* crystal of ZnO with lithium doping of 10^15.6 per cm³, thermally annealed at 700 °C following 900 °C growth at anion share 0.85 under hydrogen at 10^0 bar: VASP (PBEsol with hybrid band edges) (remark: hydrogen from H2 or its compound with the anion, whichever gives it the lower chemical potential) acceptor binding energy 0.400 eV
* CdBrCl in I4/m: r2SCAN+rVV10 enthalpy of formation -1.21 eV per atom
* Ag2CdGa4Se8 in P2: r2SCAN+rVV10 enthalpy of formation -0.60 eV per atom
* Tl8Si3Te4Se6 in C2: r2SCAN+rVV10 volume per atom 31.5 A^3/atom
* BiNa3S4 in P63/mmc: hybrid DFT (HSE06) calculated Eg^dir 1.13 eV
* tribarium silicate in I4/mcm: hybrid DFT (HSE06) calculated energy band gap 5.01 eV
* MgSrBaSi2 in Amm2: DFT (r2SCAN) density 3.59 g/cm³, E_coh 3.45 eV per atom, Fermi-level density of states 0.13 per eV per atom
* BaCsBr3 in Pnma: r2SCAN+U, at the ground state's structure predicted position of the Eu(II) 5d state below the host CB edge 0.84 eV
* Rh2CsB2 in I4/mmm: r2SCAN+rVV10 net spin moment 0.00 μB per atom
* Pt2Mg2GeSi in P21/m: DFT (r2SCAN) net spin moment 0.00 μB per atom
* barium metasilicate in R-3m: G0W0 from r2SCAN smallest direct energy gap from single-shot GW with r²SCAN orbitals and eigenvalues 6.65 eV, difference between the direct and fundamental band gaps (G0W0 from r2SCAN) 0.28 eV
* NbAg3Se4 in P-43m: r2SCAN+rVV10 volume per atom 28.8 A^3/atom
* GaGe14VO32 in Cm: hybrid DFT (HSE06) calculated Eg^SOC 1.89 eV
* 4H-SiC, doped with 10^20 cm⁻³ Al, grown at 2200 °C with anion share 1: VASP (PBEsol) log10 of the hole concentration in cm⁻³ 19.40, acceptor binding energy 0.160 eV, decimal logarithm of the solubility in atoms per cubic centimetre 20.70, solute supersaturation Δμ -0.695 eV
* AlInTeO6 in P312: DFT (LDA) net spin moment 0.00 μB per atom
* NaKO in P4/nmm: r2SCAN+rVV10 density 2.72 g/cm³, energy relative to competing phases -5 meV atom⁻¹, E_coh 2.94 eV per atom